Simulation summary

G0W0 from r2SCAN gives tetragonal HfBeBi [P4/nmm] a lifetime of electrons at 2 eV by G0W0 of 4.9 fs, an inelastic mean free path of electrons at 2 eV by G0W0 of 1.5 nm, an inelastic mean free path of electrons at 5 eV by G0W0 of 0.8 nm, a lifetime of holes at 2 eV by G0W0 of 5.0 fs and an inelastic mean free path of holes at 2 eV by G0W0 of 2.23 nm.
G0W0 from r2SCAN predicts that monoclinic CaPd4Si3 [P2_1/m] (start: r²SCAN) has a lifetime of electrons at 2 eV by G0W0 of 6.9 fs, an inelastic mean free path of electrons at 2 eV by G0W0 of 4.0 nm, a lifetime of holes at 2 eV by G0W0 of 8.4 fs, an inelastic mean free path of holes at 2 eV by G0W0 of 2.4 nm and an inelastic mean free path of electrons at 5 eV by G0W0 of 0.7 nm.
G0W0 from r2SCAN predicts that trigonal Hf3C2N [P-3m1] has a lifetime of electrons at 2 eV by G0W0 of 10.4 fs, an inelastic mean free path of electrons at 2 eV by G0W0 of 10.3 nm, an inelastic mean free path of electrons at 5 eV by G0W0 of 1.61 nm, a lifetime of holes at 2 eV by G0W0 of 16.9 fs and an inelastic mean free path of holes at 2 eV by G0W0 of 10.1 nm.
G0W0 from r2SCAN predicts that famatinite-type Cu3SbSe4 has a lifetime of electrons at 2 eV by G0W0 of 6.8 fs, an inelastic mean free path of electrons at 2 eV by G0W0 of 1.83 nm, an inelastic mean free path of electrons at 5 eV by G0W0 of 1.2 nm, a lifetime of holes at 2 eV by G0W0 of 2.6 fs and an inelastic mean free path of holes at 2 eV by G0W0 of 0.2 nm.
G0W0 from r2SCAN gives α-moly disilicide [I4/mmm] a lifetime of electrons at 2 eV by G0W0 of 21.7 fs, an inelastic mean free path of electrons at 2 eV by G0W0 of 12.6 nm, an inelastic mean free path of electrons at 5 eV by G0W0 of 3.3 nm, a lifetime of holes at 2 eV by G0W0 of 20.8 fs and an inelastic mean free path of holes at 2 eV by G0W0 of 8.1 nm.
G0W0 from r2SCAN predicts that hexagonal Mg2Cu3Si [P6_3/mmc] has a lifetime of electrons at 2 eV by G0W0 of 14.8 fs, an inelastic mean free path of electrons at 2 eV by G0W0 of 9.4 nm, an inelastic mean free path of electrons at 5 eV by G0W0 of 2.4 nm, a lifetime of holes at 2 eV by G0W0 of 12.8 fs and an inelastic mean free path of holes at 2 eV by G0W0 of 5.11 nm.
G0W0 from r2SCAN predicts that monoclinic Mg3Ag6In [P2_1/m] has a lifetime of electrons at 2 eV by G0W0 of 15.5 fs, an inelastic mean free path of electrons at 2 eV by G0W0 of 12.0 nm, an inelastic mean free path of electrons at 5 eV by G0W0 of 2.81 nm, a lifetime of holes at 2 eV by G0W0 of 10.8 fs and an inelastic mean free path of holes at 2 eV by G0W0 of 10.8 nm.
G0W0 from r2SCAN predicts that InHf3N2 [P-6m2] has a lifetime of electrons at 2 eV by G0W0 of 6.8 fs, an inelastic mean free path of electrons at 2 eV by G0W0 of 2.3 nm, an inelastic mean free path of electrons at 5 eV by G0W0 of 0.7 nm, a lifetime of holes at 2 eV by G0W0 of 4.8 fs and an inelastic mean free path of holes at 2 eV by G0W0 of 1.8 nm.
G0W0 from r2SCAN gives tetragonal LaZrRh [P4/nmm] a lifetime of electrons at 2 eV by G0W0 of 8.2 fs, an inelastic mean free path of electrons at 2 eV by G0W0 of 1.0 nm, an inelastic mean free path of electrons at 5 eV by G0W0 of 0.3 nm, a lifetime of holes at 2 eV by G0W0 of 7.3 fs and an inelastic mean free path of holes at 2 eV by G0W0 of 1.44 nm.
G0W0 from r2SCAN gives monoclinic K5Sb2P2 [C2/m] a lifetime of electrons at 2 eV by G0W0 of 3.6 fs, an inelastic mean free path of electrons at 2 eV by G0W0 of 1.1 nm, an inelastic mean free path of electrons at 5 eV by G0W0 of 0.5 nm, a lifetime of holes at 2 eV by G0W0 of 1.2 fs and an inelastic mean free path of holes at 2 eV by G0W0 of 0.2 nm.
G0W0 from r2SCAN gives δ-hafnium(III) nitride a lifetime of electrons at 2 eV by G0W0 of 8.5 fs, an inelastic mean free path of electrons at 2 eV by G0W0 of 9.1 nm, an inelastic mean free path of electrons at 5 eV by G0W0 of 1.4 nm, a lifetime of holes at 2 eV by G0W0 of 6.7 fs and an inelastic mean free path of holes at 2 eV by G0W0 of 6.8 nm.
G0W0 from r2SCAN gives tetragonal CuZnGa4 [I4/mcm] a lifetime of electrons at 2 eV by G0W0 of 16.2 fs, an inelastic mean free path of electrons at 2 eV by G0W0 of 16.7 nm, an inelastic mean free path of electrons at 5 eV by G0W0 of 3.42 nm, a lifetime of holes at 2 eV by G0W0 of 13.0 fs and an inelastic mean free path of holes at 2 eV by G0W0 of 10.5 nm.
G0W0 from r2SCAN gives cubic Sc4Ir7Si6 [Im-3m] a lifetime of electrons at 2 eV by G0W0 of 11.3 fs, an inelastic mean free path of electrons at 2 eV by G0W0 of 1.5 nm, an inelastic mean free path of electrons at 5 eV by G0W0 of 0.8 nm, a lifetime of holes at 2 eV by G0W0 of 6.0 fs and an inelastic mean free path of holes at 2 eV by G0W0 of 1.4 nm.
G0W0 from r2SCAN predicts that monoclinic Li6Mg3Tl [P2_1/m] has a lifetime of electrons at 2 eV by G0W0 of 5.5 fs, an inelastic mean free path of electrons at 2 eV by G0W0 of 3.5 nm, an inelastic mean free path of electrons at 5 eV by G0W0 of 0.9 nm, a lifetime of holes at 2 eV by G0W0 of 3.6 fs and an inelastic mean free path of holes at 2 eV by G0W0 of 1.8 nm.
G0W0 from r2SCAN gives monoclinic Mg2Ni2Ge [C2/c] (start: r²SCAN) a lifetime of electrons at 2 eV by G0W0 of 6.6 fs, an inelastic mean free path of electrons at 2 eV by G0W0 of 4.5 nm, a lifetime of holes at 2 eV by G0W0 of 4.7 fs, an inelastic mean free path of holes at 2 eV by G0W0 of 0.4 nm and an inelastic mean free path of electrons at 5 eV by G0W0 of 1.6 nm.
G0W0 from r2SCAN predicts that Y4Ga3Ge [Pmm2] (start: r²SCAN) has a lifetime of electrons at 2 eV by G0W0 of 4.4 fs, an inelastic mean free path of electrons at 2 eV by G0W0 of 1.9 nm, a lifetime of holes at 2 eV by G0W0 of 3.0 fs, an inelastic mean free path of holes at 2 eV by G0W0 of 1.11 nm and an inelastic mean free path of electrons at 5 eV by G0W0 of 0.5 nm.